Calculated properties

KNaO$_4$RbRe (space group I-4)
functional: DFT (PBEsol)
G$_{VRH}$: 18.14 GPa
aggregate Young's modulus Y (VRH): 46.86 GPa
stiffness matrix element C11: 85.63 GPa
stiffness matrix element C12: 25.71 GPa
stiffness matrix element C13: 25.89 GPa
stiffness matrix element C33: 38.03 GPa

Ag$_3$AuS$_4$Sn$_2$Te$_2$ (space group P1)
functional: DFT (PBEsol)
mean bond length at the Au site for 4-fold coordination: 2.695 Å

Al3Ge2MnY3(10-10) surface (space group P-62m), slab thickness = 6.0 Å
functional: DFT (PBEsol)
remark: not the ground state
net magnetization: 0.30 μB per atom

In$_4$MgMnS$_8$ (space group R3m), mercury substituting for indium (Hg$_{In}$) (4-fold site), 1 in 8
functional: MS0
remark: not the ground state
density of states within about 0.4 eV of the Fermi energy: 0.124 states/eV per atom
near-E$_F$ spin polarization: 99.75 %
net spin magnetic moment per cell: 9 μ_B
largest atomic spin magnetic moment: 4.337 μ_B